When Li4OBr2 (I4/mmm, No. 139) ((110) biaxial strain, ε = -1%) is calculated with GGA-PBEsol, the theoretical E_gap is 4.64 eV.

We ran DFT-LDA on PbHgDy (F-43m, No. 216) and found that its net magnetic moment μ is 1.46 Bohr magnetons per atom.

When AgCd2AlS4 (Aem2) is calculated with SevenNet-0 (machine-learned potential), the ΔEf is -0.67 eV atom⁻¹.

When KAg2BiCl6 (R-3) is calculated with HSE, the theoretical Eg (direct) is 4.386 eV.